According to r2SCAN+rVV10 shifted to the HSE06 gap, CrAlBa₂Te₅ in Cmc2₁ has a computed absorption threshold measured from the band-gap energy of 0.41 eV, an energy at which direct absorption first reaches 10 per micrometre of 1.43 eV, a direct-transition absorption coefficient α(589 nm) of 9.1 per μm and an ideal solar cell efficiency η (thickness L = 0.5 μm, direct absorption) of 17.7 %.

At the r2SCAN+rVV10 shifted to the HSE06 gap level, C14H15N5S in P-1 shows a computed absorption threshold measured from the band-gap energy of 0.10 eV, an energy at which direct absorption first reaches 10 per micrometre of 2.53 eV, a direct-transition absorption coefficient α(589 nm) of 0.00 per μm and an ideal solar cell efficiency η (thickness L = 0.5 μm, direct absorption) of 14.9 %.

According to r2SCAN+rVV10 shifted to the HSE06 gap, Sn₅SrTe₆ in C2/m has a computed absorption threshold measured from the band-gap energy of 0.25 eV, an energy at which direct absorption first reaches 10 per micrometre of 1.10 eV, a direct-transition absorption coefficient α(589 nm) of 97 per μm and an ideal solar cell efficiency η (thickness L = 0.5 μm, direct absorption) of 19.1 %.

At the r2SCAN shifted to the HSE06 gap level, AuAg₃O₂ in R-3m shows a computed absorption threshold measured from the band-gap energy of 0.04 eV, an energy at which direct absorption first reaches 10 per micrometre of 3.29 eV, a direct-transition absorption coefficient α(589 nm) of 1.9 per μm and an ideal solar cell efficiency η (thickness L = 0.5 μm, direct absorption) of 26.2 %.

According to r2SCAN+rVV10 shifted to the HSE06 gap, RhAt3 in C2/m has a computed absorption threshold measured from the band-gap energy of 0.24 eV, an energy at which direct absorption first reaches 10 per micrometre of 1.65 eV, a direct-transition absorption coefficient α(589 nm) of 34 per μm and an ideal solar cell efficiency η (thickness L = 0.5 μm, direct absorption) of 25.3 %.

According to r2SCAN+U shifted to the HSE06 gap, WNaCsF₆ in P-31c has a computed absorption threshold measured from the band-gap energy of 4.02 eV, an energy at which direct absorption first reaches 10 per micrometre of 6.43 eV, a direct-transition absorption coefficient α(589 nm) of 0.053 per μm and an ideal solar cell efficiency η (thickness L = 0.5 μm, direct absorption) of 0.2 %.

According to r2SCAN shifted to the HSE06 gap, AlSiAs3 in Pnma has a computed absorption threshold measured from the band-gap energy of 1.14 eV, an energy at which direct absorption first reaches 10 per micrometre of 2.40 eV, a direct-transition absorption coefficient α(589 nm) of 7.1 per μm and an ideal solar cell efficiency η (thickness L = 0.5 μm, direct absorption) of 4.5 %.

According to r2SCAN shifted to the HSE06 gap+SOC, LuSeAt in Pmmn has a computed absorption threshold measured from the band-gap energy of 0.44 eV, an energy at which direct absorption first reaches 10 per micrometre of 2.97 eV, a direct-transition absorption coefficient α(589 nm) of 0.00 per μm and an ideal solar cell efficiency η (thickness L = 0.5 μm, direct absorption) of 10.5 %.

At the r2SCAN+rVV10 shifted to the HSE06 gap level, NbSrRbSe₄ in P2₁/m shows a computed absorption threshold measured from the band-gap energy of 0.32 eV, an energy at which direct absorption first reaches 10 per micrometre of 2.86 eV, a direct-transition absorption coefficient α(589 nm) of 0.00 per μm and an ideal solar cell efficiency η (thickness L = 0.5 μm, direct absorption) of 7.8 %.

According to r2SCAN+U shifted to the HSE06 gap, RuCoF₅ in C2/c has a computed absorption threshold measured from the band-gap energy of 0.05 eV, an energy at which direct absorption first reaches 10 per micrometre of 4.17 eV, a direct-transition absorption coefficient α(589 nm) of 0.00 per μm and an ideal solar cell efficiency η (thickness L = 0.5 μm, direct absorption) of 4.3 %.

According to r2SCAN+U shifted to the HSE06 gap, Co3PaO6 in P-1 has a computed absorption threshold measured from the band-gap energy of 0.30 eV, an energy at which direct absorption first reaches 10 per micrometre of 2.85 eV, a direct-transition absorption coefficient α(589 nm) of 0.00 per μm and an ideal solar cell efficiency η (thickness L = 0.5 μm, direct absorption) of 8.8 %.

At the r2SCAN shifted to the HSE06 gap level, ThNd₂PN₅ in I4/mcm (remark: 4f levels left out) shows a computed absorption threshold measured from the band-gap energy of 0.21 eV, an energy at which direct absorption first reaches 10 per micrometre of 3.27 eV, a direct-transition absorption coefficient α(589 nm) of 0.00 per μm and an ideal solar cell efficiency η (thickness L = 0.5 μm, direct absorption) of 12.1 %.